Computed values

Compound & System & Functional & Remark & Result \\
\hline
substitutional nitrogen (N_O) near the interface in an amorphous HfO$_{2}$-on-InGaZn$_{4}$O$_{7}$ stack, both layers amorphous & site in the amorphous HfO$_{2}$ film, 0.7 Å off interface 2, CN = 3 (Hf) & DFT-HSE06 & one site in one model; a metastable level; this method missed its lab check & 0/-1 trap level above the valence band edge of amorphous InGaZn$_{4}$O$_{7}$ 2.10 eV; E$_{c}$ − E(0/-1), amorphous InGaZn$_{4}$O$_{7}$ 0.37 eV; 0/-1 trap level above the valence band edge of amorphous HfO$_{2}$ 2.10 eV; E$_{c}$ − E(0/-1), amorphous HfO$_{2}$ 3.46 eV \\
interstitial F near the interface of amorphous Al2O3 on amorphous InGaZn4O7 & 7.0 Å into the amorphous InGaZn4O7 from interface 1, bonded to 1 In + 1 Zn at charge +1, bonded to 1 In + 1 Zn at charge -1 & DFT-HSE06 & one site in one model; involves a charge at which the stack's own anions bond to each other; this method missed its lab check & +1/-1 trap level above the valence band edge of amorphous InGaZn$_{4}$O$_{7}$ 1.28 eV; E$_{c}$ − E(+1/-1), amorphous InGaZn$_{4}$O$_{7}$ 1.19 eV; +1/-1 trap level above the valence band edge of amorphous Al$_{2}$O$_{3}$ 0.93 eV; E$_{c}$ − E(+1/-1), amorphous Al$_{2}$O$_{3}$ 4.50 eV \\